Computed values

When substitutional Al on the Sn site in cassiterite (SnO$_{2}$) (uncharged, 1 unpaired spin per defect, 1×10^20 defects per cm³, mean over directions) is calculated with r2SCAN + T-matrix and Boltzmann transport (remark: this method missed its lab check; leaves out scattering by the defect's spin or reorientation; sensitive to a small gap between the defect's levels), the lattice thermal conductivity at 300 K with defect scattering from the mass difference only is 40.6 W/m·K and the lattice thermal conductivity at 300 K with defect scattering from force-constant changes only is 31.8 W/m·K.